DFT results

Formula & Space group & Theory & Remark & Result & measured \\
\hline
Li$_3$GaAlInO$_6$ & Cm & MACE-MPA-0 (machine-learned potential) & - & Hill-averaged shear modulus G$_H$ 70.11 GPa; aggregate Young's modulus Y (VRH) 174.7 GPa; highest Γ-point phonon frequency of the simulation cell 635.2 cm^-1; Li$_3$GaAl$_2$O$_6$–Li$_3$GaIn$_2$O$_6$ mixing energy (C2/m endmembers as reference) 22.65 meV per atom; Poisson's ratio ν$_H$ in the Hill approximation 0.246; polycrystalline longitudinal sound velocity 6.654 km/s & - \\
diamond cubic Si & Fd-3m & RPBE & - & Hill-averaged shear modulus G$_H$ 61.90 GPa; aggregate Young's modulus Y (VRH) 149.4 GPa; C11 148.9 GPa; C12 52.75 GPa; C44 73.31 GPa; Poisson's ratio ν$_H$ in the Hill approximation 0.206 & shear modulus 66.5 GPa, Young's modulus 165 GPa, C11 165 GPa (cubic, single crystal, 298 K), C12 63.9 GPa (cubic, single crystal, 298 K), C44 79.6 GPa (single crystal, 298 K, adiabatic), Poisson's ratio 0.28 (diamond cubic, 300 K, (100) orientation) \\
ordered Cd$_{0.3}$Hg$_{0.5}$Zn$_{0.2}$Te & P1 & Stillinger-Weber (force field) & - & Hill-averaged shear modulus G$_H$ 17.03 GPa; aggregate Young's modulus Y (VRH) 45.30 GPa; highest Γ-point phonon frequency of the simulation cell 255.6 cm^-1; Cd$_4$ZnTe$_5$–Hg$_4$ZnTe$_5$ mixing energy (Cm endmembers as reference) -0.025 meV per atom & - \\
Sn2SSe3 & C2/m & PET-MAD-S 1.6+D3(BJ) (machine-learned potential) & - & Hill-averaged shear modulus G$_H$ 19.72 GPa; aggregate Young's modulus Y (VRH) 50.08 GPa; Poisson's ratio ν$_H$ in the Hill approximation 0.270 & - \\
Ti-W-Ga compound TiWGa$_6$ & C2/m & PET-MAD-S 1.6 (machine-learned potential) & - & Hill-averaged shear modulus G$_H$ 69.28 GPa; aggregate Young's modulus Y (VRH) 174.8 GPa; Poisson's ratio ν$_H$ in the Hill approximation 0.261; polycrystalline longitudinal sound velocity 4.872 km/s; transverse elastic wave velocity in the polycrystal 2.769 km/s; Debye temperature (elastic) 372.2 K & - \\
CdSnSbBi & R3m & PET-MAD-S 1.6 (machine-learned potential) & - & Hill-averaged shear modulus G$_H$ 13.01 GPa; aggregate Young's modulus Y (VRH) 34.84 GPa; C11 66.21 GPa; C12 33.31 GPa; C13 20.14 GPa; C33 51.54 GPa & - \\
ordered Cd$_{0.25}$Hg$_{0.25}$Zn$_{0.5}$S & R3m & MACE-MPA-0 (machine-learned potential) & - & Hill-averaged shear modulus G$_H$ 21.54 GPa; aggregate Young's modulus Y (VRH) 57.37 GPa; C11 88.89 GPa; C12 39.94 GPa; C13 36.36 GPa; C33 110.5 GPa & - \\
AlInBPAs2 & C2221 & MACE-MPA-0+D3(BJ) (machine-learned potential) & - & Hill-averaged shear modulus G$_H$ 30.48 GPa; aggregate Young's modulus Y (VRH) 80.81 GPa; highest Γ-point phonon frequency of the simulation cell 403.0 cm^-1; In$_2$BPAs$_2$–Al$_2$BPAs$_2$ mixing energy (I$\bar{4}$m2 endmembers as reference) 9.872 meV per atom & - \\
W2MoN3 & P-6m2 & SevenNet-l3i5 (machine-learned potential) & - & Hill-averaged shear modulus G$_H$ 98.71 GPa; aggregate Young's modulus Y (VRH) 272.4 GPa; C11 521.1 GPa; C12 300.4 GPa; C13 282.7 GPa; C33 625.5 GPa & - \\
Cd$_2$AsI & R3m & PET-OMat-S (machine-learned potential) & - & Hill-averaged shear modulus G$_H$ 7.05 GPa; aggregate Young's modulus Y (VRH) 18.58 GPa; C11 53.04 GPa; C12 25.51 GPa; C13 5.55 GPa; C33 14.34 GPa & - \\
ordered In$_{0.75}$Ga$_{0.25}$Se$_{0.5}$S$_{0.5}$ & Pm & PET-OMat-S+D3(BJ) (machine-learned potential) & - & Hill-averaged shear modulus G$_H$ 15.97 GPa; aggregate Young's modulus Y (VRH) 40.53 GPa; highest Γ-point phonon frequency of the simulation cell 294.3 cm^-1; In$_3$GaSe$_4$–In$_3$GaS$_4$ mixing energy (Pm endmembers as reference) 6.042 meV per atom & - \\
CsTiI$_2$Cl & P4/mmm & SevenNet-l3i5 (machine-learned potential) & - & Hill-averaged shear modulus G$_H$ 12.54 GPa; aggregate Young's modulus Y (VRH) 31.83 GPa; highest Γ-point phonon frequency of the simulation cell 262.8 cm^-1 & - \\
Sc$_2$AlN$_3$ (scandium aluminum nitride) & Cmc2$_1$ & PET-OMat-S (machine-learned potential) & - & Hill-averaged shear modulus G$_H$ 69.05 GPa; aggregate Young's modulus Y (VRH) 180.2 GPa & - \\
K-Pt-Pd compound K$_4$PtPd & R$\bar{3}$m & PET-MAD-S 1.6 (machine-learned potential) & - & Hill-averaged shear modulus G$_H$ 7.38 GPa; aggregate Young's modulus Y (VRH) 19.30 GPa; C11 26.33 GPa; C12 11.76 GPa; C13 12.54 GPa; C33 24.28 GPa & - \\
Ca$_6$SiCO$_2$ & Fm$\bar{3}$m & DFT (PBEsol) & doubtful & Hill-averaged shear modulus G$_H$ 55.44 GPa; aggregate Young's modulus Y (VRH) 131.3 GPa; Poisson's ratio ν$_H$ in the Hill approximation 0.184; polycrystalline longitudinal sound velocity 7.284 km/s; transverse elastic wave velocity in the polycrystal 4.530 km/s; Debye temperature (elastic) 555.0 K & - \\
RbKSn$_2$O$_3$ (rubidium potassium tin oxide) & R$\bar{3}$m & MACE-MPA-0 (machine-learned potential) & - & Hill-averaged shear modulus G$_H$ 14.93 GPa; aggregate Young's modulus Y (VRH) 36.69 GPa; C11 73.16 GPa; C12 17.90 GPa; C13 2.60 GPa; C33 32.17 GPa & - \\